Computed values

Calculations on the rock salt-structured LiCl(110)–Sb(0001) interface with r2SCAN+rVV10 with HSE06 band edges yield a Schottky barrier Φ_n of 4.11 eV.
With r2SCAN+rVV10 with HSE06 band edges, we obtain for cubic HfN(100) deposited on tetragonal Rb2HgO2(001), lattice match 2 (remark: this method failed a lab check: a barrier's change between two metals on one substrate) a Schottky barrier Φ_n of 0.764 eV and a Schottky barrier Φ_p of 2.63 eV.
With r2SCAN+rVV10 with HSE06 band edges, we obtain for hexagonal NiSb(0001) deposited on orthorhombic YAlO3(110) (remark: this method failed a lab check: a barrier's change between two metals on one substrate) a Schottky barrier Φ_n of 3.29 eV and a Schottky barrier Φ_p of 4.07 eV.
With r2SCAN+rVV10 with HSE06 band edges, we obtain for hexagonal Zr(0001) deposited on trigonal Si3N4(10-10) (remark: this method failed a lab check: a barrier's change between two metals on one substrate) a Schottky barrier Φ_n of 3.73 eV and a Schottky barrier Φ_p of 2.41 eV.
With r2SCAN+rVV10 with HSE06 band edges, we obtain for face-centered cubic Au(111) deposited on cubic Cu3TaS4(110) (remark: this method failed a lab check: a barrier's change between two metals on one substrate) a Schottky barrier Φ_n of 1.79 eV and a Schottky barrier Φ_p of 1.06 eV.
Calculations on P63/mmc Hf(10-11) on P-6m2 GaSe(0001), fit 2 with r2SCAN+rVV10 with HSE06 band edges (remark: this method failed a lab check: a barrier's change between two metals on one substrate) yield a Schottky barrier Φ_n of 0.992 eV and a Schottky barrier Φ_p of 0.788 eV.
Calculations on Mo2C in contact with InP(001) with r2SCAN with HSE06 band edges (remark: this method failed a lab check: a barrier's change between two contacts on one III–V crystal; this method failed a lab check: a barrier's change between two nitrides or other such compounds on Si or Ge) yield a Schottky barrier Φ_n of 0.164 eV and a Schottky barrier Φ_p of 1.17 eV.
Calculations on the Zr-terminated orthorhombic perovskite-structured SrZrO3(010)–Ir(001) interface with r2SCAN+rVV10 with HSE06 band edges yield a Schottky barrier Φ_n of 2.75 eV.
Calculations on face-centered cubic Au(100) deposited on anti-K2NiF4-type Ca4P2O(001) with r2SCAN+rVV10 with HSE06 band edges (remark: this method failed a lab check: a barrier's change between two metals on one substrate) yield a Schottky barrier Φ_n of 0.844 eV and a Schottky barrier Φ_p of 1.19 eV.
Calculations on a film of amorphous Y0.6Al0.4O1.29N0.14 on GaN with r2SCAN with hybrid band edges (remark: a learned potential made the glass; this method failed a lab check: barrier for electrons) yield an electron injection barrier of 1.67 eV.
With r2SCAN+rVV10 with HSE06 band edges, we obtain for face-centered cubic Ag(110) deposited on cubic SiGe(110) (remark: this method failed a lab check: a barrier's change between two metals on one substrate) a Schottky barrier Φ_n of 0.789 eV and a Schottky barrier Φ_p of 0.219 eV.
With r2SCAN+rVV10 with HSE06 band edges, we obtain for tetragonal Pd4Se(100) deposited on defect chalcopyrite ZnAl2Se4(100) (remark: this method failed a lab check: a barrier's change between two metals on one substrate) a Schottky barrier Φ_n of 1.65 eV and a Schottky barrier Φ_p of 1.58 eV.
Calculations on cubic TaC(100) deposited on cubic CuBr(110) with r2SCAN+rVV10 with HSE06 band edges (remark: this method failed a lab check: a barrier's change between two metals on one substrate) yield a Schottky barrier Φ_n of 0.803 eV and a Schottky barrier Φ_p of 1.38 eV.
Calculations on tetragonal BaNb4O6(001) deposited on cubic CdSe(110) with r2SCAN+rVV10 with HSE06 band edges (remark: this method failed a lab check: a barrier's change between two metals on one substrate) yield a Schottky barrier Φ_n of -0.550 eV and a Schottky barrier Φ_p of 1.94 eV.
Calculations on hexagonal MoN(10-10) deposited on orthorhombic SrZrO3(010) with r2SCAN+rVV10 with HSE06 band edges (remark: this method failed a lab check: a barrier's change between two metals on one substrate) yield a Schottky barrier Φ_n of 1.41 eV and a Schottky barrier Φ_p of 3.89 eV.
Calculations on the rock salt-structured SrO(001)–Pt(111) interface with r2SCAN+rVV10 with HSE06 band edges yield a Schottky barrier Φ_n of 3.19 eV.
Calculations on tetragonal TiAl3(001) deposited on rhombohedral KSmS2(10-14) with r2SCAN+rVV10 with HSE06 band edges (remark: this method failed a lab check: a barrier's change between two metals on one substrate; 4f levels left out) yield a Schottky barrier Φ_n of 0.684 eV and a Schottky barrier Φ_p of 2.41 eV.
With r2SCAN+rVV10 with HSE06 band edges, we obtain for P42/mnm MoO2(001) on Ia-3 Sc2O3(100) (remark: this method failed a lab check: a barrier's change between two metals on one substrate) a Schottky barrier Φ_n of 1.75 eV and a Schottky barrier Φ_p of 3.94 eV.
Calculations on trigonal PtSe2(0001) deposited on trigonal Ge2Sb2Te5(0001) with r2SCAN+rVV10 with HSE06 band edges (remark: this method failed a lab check: a barrier's change between two metals on one substrate) yield a Schottky barrier Φ_n of 0.294 eV and a Schottky barrier Φ_p of 0.0389 eV.
Calculations on Be on ZnTe(001) with r2SCAN with HSE06 band edges (remark: this method failed a lab check: a barrier's change between two contacts on one III–V crystal; this method failed a lab check: a barrier's change between two nitrides or other such compounds on Si or Ge) yield a Schottky barrier Φ_n of 1.33 eV and a Schottky barrier Φ_p of 0.625 eV.
Calculations on Cd(10-10)/1L α-In2Se3 (tetrahedral In down) with r2SCAN+rVV10 with HSE06 band edges (remark: this method failed a lab check: a barrier's change between two contacts, against spectra) yield a Schottky barrier Φ_n of 0.162 eV and a Schottky barrier Φ_p of 1.38 eV.
Calculations on hexagonal Zr5Ge3(10-10) deposited on cubic GaN(110) with r2SCAN+rVV10 with HSE06 band edges (remark: this method failed a lab check: a barrier's change between two metals on one substrate) yield a Schottky barrier Φ_n of 0.752 eV and a Schottky barrier Φ_p of 2.25 eV.
Calculations on hexagonal NbSe2(0001) deposited on tetragonal AgAlSe2(103), lattice match 2 with r2SCAN+rVV10 with HSE06 band edges (remark: this method failed a lab check: a barrier's change between two metals on one substrate) yield a Schottky barrier Φ_n of 1.26 eV and a Schottky barrier Φ_p of 1.05 eV.
With r2SCAN+rVV10 with HSE06 band edges, we obtain for cubic ZrN(100) deposited on cubic Cs2TeCl6(100) (remark: this method failed a lab check: a barrier's change between two metals on one substrate) a Schottky barrier Φ_n of 1.28 eV and a Schottky barrier Φ_p of 1.91 eV.